First-principles data

compound	symmetry	system	theory	⁹Be isotropic hyperfine interaction constant a [MHz]	axial component b of the beryllium-9 hyperfine tensor (A∥ = A_iso + 2b) [MHz]	CQ(⁹Be) [MHz]	nuclear quadrupole coupling asymmetry η	spin density integrated over the atom's Voronoi cell [electrons]	Ns↑ − Ns↓ in the atom's PAW sphere [electrons]
BN	F-43m	Be on B's site next to C on N's site, charge -1, spin 1/2, about C3v symmetry, nucleus: Be with 3 N at 1.63 Å and 1 C at 1.82 Å, part of the defect, 1.82 Å from the atom with the most spin	HSE	-15.5	-4.56	1.17	0.00	0.147	0.011